Computed values

At the PET-OMat-S (machine-learned potential) level, monoclinic ordered HgS0.4Se0.2Te0.4 (space group C2/m) shows a cell volume per atom of 26 Å3/atom.
At the HSE06 level, GeSi4 (space group I-4m2) (at 1.5 GPa) shows a softest optical mode frequency at q = 0 (negative if unstable) of 88.75 cm⁻¹.
At the HISS level, γ-TiCu (space group P4/nmm) (+4.5% shear, axes [100] and [001]) shows a mean density of states in a window of roughly ±0.2 eV centred on E_F of 0.386 states/eV per atom, a Fermi-surface average of v_F of 5.078 10⁵ m/s, an energy relative to the unstrained structure of 7.222 meV atom⁻¹ and a τ of 4.009 GPa.
According to PBEsol, trigonal GaGeP (space group P3m1) (+4.5% shear, axes [0001] and [11-20]) has a softest optical mode frequency at q = 0 (negative if unstable) of 59.45 cm⁻¹.